First-principles data

compound & system & method & remark & result \\
\hline
interstitial molecular O$_2$ in amorphous InGaZnO$_4$ & void-adjacent site whose q = 0 configuration is triplet O$_2$ with neither O metal-bound & DFT (r2SCAN) & a learned potential made the glass; not checked against measurements, and a related check on crystals missed; one site in one model; includes a lasting rearrangement of the glass & effective two-electron correlation energy (U_eff) 0.65 eV \\
near-interfacial H_i defect in a heterostructure of HfO$_2$/SiO$_2$ on Si$_{0.75}$Ge$_{0.25}$(001) epitaxially strained to Si & in Si$_{0.75}$Ge$_{0.25}$, 0.4 Å from the lower Si$_{0.75}$Ge$_{0.25}$(001)/SiO$_2$ interface (no. 4), bonded to 2 Si for q = +1 and 1 Si for q = -1 & HISS & one site in one model; the same calculation in HSE06 missed its lab check & effective correlation energy U (negative for negative-U behavior), charge state 0 -0.51 eV \\
interstitial C atom close to the interface between SiO$_2$ and 4H-SiC(11-20) & host: amorphous SiO$_2$, depth from interface 1: 2.2 Å, coordination at charge +2: 1 O + 1 Si, at charge -2: 1 O + 2 Si & HISS & one site in one model; includes a wider rearrangement of the stack; the defect moves or rebonds away from this site; the same calculation in HSE06 missed its lab check & effective correlation energy U (negative for negative-U behavior), charge state +1 0.53 eV \\
N_O defect in a-In-Ga-O (In/Ga = 1/2) & at the oxygen site bound to gallium at 1.84 and 1.88 Å and to indium at 2.17 Å before defect formation & DFT (r2SCAN) & a learned potential made the glass; not checked against measurements, and a related check on crystals missed; a single hole may be bound too weakly; one site in one model; includes a lasting rearrangement of the glass & effective two-electron correlation energy (U_eff) 0.21 eV \\
one N atom replacing one O atom in amorphous In-Ga-Zn oxide (In:Ga:Zn atomic ratio 4:2:3) & O site, original bond lengths Ga–O 1.82 Å, Zn–O 1.97 and 2.02 Å, In–O 2.26 Å & DFT (r2SCAN) & a learned potential made the glass; not checked against measurements, and a related check on crystals missed; a single hole may be bound too weakly; one site in one model & effective two-electron correlation energy (U_eff) 0.40 eV \\
near-interface oxygen vacancy in a-Al$_2$O$_3$/a-In$_3$GaZn$_2$O$_8$ & z = 1.4 Å into a-In$_3$GaZn$_2$O$_8$ (z = 0 at interface 2), bonding neighbors: 1 Ga, 2 In, 1 Zn & DFT (r2SCAN) & one site in one model; not converged with the cell's size; a lower structure may be missing; the same calculation in HSE06 missed its lab check & effective correlation energy U (negative for negative-U behavior), charge state +1 -0.48 eV \\
extra H atom at an interstitial site near the amorphous HfO$_2$/amorphous InGa$_3$Zn$_2$O$_8$ interface & depth of 0.9 Å in amorphous InGa$_3$Zn$_2$O$_8$ from interface 1, 1 O neighbor(s) in charge state +1, 1 O neighbor(s) in charge state -1 & HISS & one site in one model; includes a wider rearrangement of the stack; the H stays a proton, with its electrons on the stack's own atoms; the same calculation in HSE06 missed its lab check & effective correlation energy U (negative for negative-U behavior), charge state 0 -2.48 eV \\
interstitial molecular O$_2$ in amorphous Ga$_2$O$_3$ & void-adjacent site whose q = 0 configuration is triplet O$_2$ with neither O metal-bound & DFT (r2SCAN) & a learned potential made the glass; not checked against measurements, and a related check on crystals missed; one site in one model & effective two-electron correlation energy (U_eff) -0.07 eV \\